{"formula": "a-InGaZnO (In:Ga:Zn = 2:1:3)", "case": "Zn atom (bonded to 4 O; 3.99 Å from the defect) at an O vacancy holding one H (charge -1; as H on metal; the missing O was bonded to 2 In, 1 Ga and 1 Zn; nearest metals In at 2.0 Å, In at 2.2 Å, Zn at 2.5 Å, Ga at 3.0 Å and Zn at 3.1 Å)", "xc": "r²SCAN", "remark": "not checked against measurements; a learned potential made the glass; metals trap two of the electrons, and in HSE06 such forms are almost never as stable as charge +1; without the cell's charged background, about 0.2 eV higher per unit of positive charge; with the core hole its sign may differ", "Zn 1s binding energy shift in the initial-state approximation, relative to the Zn mean in the pristine film [eV]": -0.17, "initial-state Zn 1s core-level binding energy shift relative to the same atom in the defect-free structure [eV]": 0.03}
{"formula": "CuAu-I ordered In0.5Ga0.5As", "sg": "P-4m2", "case": "Be substituting for Ga (BeGa), ordered alloy, lowest-energy configuration for each charge state", "xc": "DD-r²SCAN", "remark": "not checked against measurements", "lowest diagonal component of the elastic dipole tensor in its principal axes, for charge state -1 and a Fermi level at the valence band edge (positive if it swells the crystal) [eV]": -6.4, "P2 (principal elastic dipole components ordered P1 ≤ P2 ≤ P3, positive = expansive), q = -1, EF = E_VBM [eV]": -6.4, "largest eigenvalue of the defect force-dipole tensor at charge -1, with the Fermi level at the valence band edge (positive when the defect expands the lattice) [eV]": -3.8}
{"formula": "amorphous In-Ga oxide (In:Ga = 1:5)", "case": "In atom (bonded to 6 O; 3.48 Å from the defect) at interstitial H (charge +1; as a hydroxyl; nearest metals Ga at 2.4 Å, Ga at 2.5 Å, Ga at 2.7 Å, Ga at 2.7 Å and In at 3.5 Å)", "xc": "HSE06 on r²SCAN geometries", "remark": "such values missed their lab check, which had only other elements; a learned potential made the glass; includes a lasting rearrangement of the glass", "C_Q (e²qQ/h) of ¹¹⁵In [MHz]": -183}
{"formula": "4H-SiC", "sg": "P63mc", "case": "Al on C's site, 4H polytype, hexagonal (h) C site, charge +3, 2 unpaired electrons, Al relaxed off the site, like an interstitial beside a vacancy, no free-carrier scattering, 1e20 defects/cm³, averaged over directions", "xc": "HSE06 (partly with r²SCAN force constants) + T-matrix and Boltzmann transport", "remark": "the same calculation in r2SCAN missed its lab check on dopants that give free carriers; the defect's scattering is probably a little low; leaves out scattering by the defect's spin or reorientation; from a small supercell, whose images affect the defect strongly", "phonon thermal conductivity at 300 K with mean free paths limited to 20 nm by boundary scattering [W m-1 K-1]": 21.8, "phonon thermal conductivity at 300 K with mean free paths limited to 100 nm by boundary scattering [W m-1 K-1]": 41.4, "phonon thermal conductivity at 300 K with mean free paths limited to 1000 nm by boundary scattering [W m-1 K-1]": 70.8}